DFT results

According to HSE06, on the structure from r²SCAN+rVV10, of the electrons alone, at long wavelengths, β-SnS (Cmcm) has a birefringence in HSE06 of 0.901 and a refractive index in HSE06 of 3.922. Experimentally, SnS (orthorhombic) has a refractive index of 3.6 (single crystal, infrared, extrapolated to zero wavelength, excluding lattice and free-carrier parts, infrared reflection).

According to HSE06, on the structure from r²SCAN, of the electrons alone, at long wavelengths, orthorhombic GdAgTi2O6 (Pmc2_1, orthorhombic) has a birefringence in HSE06 of 0.091 and a refractive index in HSE06 of 2.322.

At the HSE06, on the structure from r²SCAN+rVV10, of the electrons alone, at long wavelengths level, 1T-HfS2 shows a birefringence in HSE06 of 0.695 and a refractive index in HSE06 of 2.621. Experiment gives it a refractive index of 2.49.